Crystal, Case, Method, Remark, O 1s XPS binding energy shift (initial-state approximation) referenced to the mean of all O sites in the defect-free film [eV], Defect-induced initial-state shift in the O 1s binding energy of the same atom [eV]
amorphous oxide of In and Zn in the atomic ratio 1:3, "O atom (bonded to 1 In and 3 Zn; 3.42 Å from the defect) at an O vacancy (charge +2; the missing O was bonded to 2 In and 2 Zn; nearest metals In at 2.2 Å, Zn at 2.5 Å, Zn at 2.5 Å, In at 2.7 Å and In at 3.2 Å)", DFT-r2SCAN, "not checked against measurements; a learned potential made the glass; without the cell's charged background, about 0.2 eV higher per unit of positive charge; with the core hole its sign may differ", 0.02, 0.22
amorphous oxide of Ga and Zn in the atomic ratio 5:1, "O atom (bonded to 2 Ga and 1 Zn; 3.20 Å from the defect) at interstitial H (charge +1; as a hydroxyl; nearest metals Ga at 2.3 Å, Ga at 2.4 Å, Zn at 2.4 Å, Ga at 2.7 Å and Ga at 2.8 Å)", DFT-r2SCAN, "not checked against measurements; a learned potential made the glass; without the cell's charged background, about 0.2 eV higher per unit of positive charge; with the core hole its sign may differ", -0.01, 0.05
"amorphous mixed oxide of indium, gallium and zinc in the atomic proportions 2:1:1", "O atom (bonded to 3 In; to 4 In without the defect; 2.91 Å from the defect) at an O vacancy (charge +2; the missing O was bonded to 2 In and 1 Ga; nearest metals In at 2.3 Å, Ga at 2.4 Å, In at 2.4 Å, In at 2.7 Å and Ga at 3.5 Å)", DFT-r2SCAN, "not checked against measurements; a learned potential made the glass; includes a lasting rearrangement of the glass; without the cell's charged background, about 0.2 eV higher per unit of positive charge; with the core hole its sign may differ", 0.17, -0.25
"amorphous mixed oxide of indium, gallium and zinc in the atomic proportions 10:1:1", "O atom (bonded to 2 In and 1 Ga; 3.16 Å from the defect) at an O vacancy holding one H (charge -1; as H on metal; the missing O was bonded to 3 In; nearest metals Ga at 1.6 Å, In at 2.1 Å, In at 2.1 Å, In at 2.2 Å and In at 3.9 Å)", DFT-r2SCAN, "not checked against measurements; a learned potential made the glass; it may ionize in a larger cell; metals trap two of the electrons, and in HSE06 such forms are almost never as stable as charge +1; without the cell's charged background, about 0.2 eV higher per unit of positive charge; with the core hole its sign may differ", 0.40, -0.10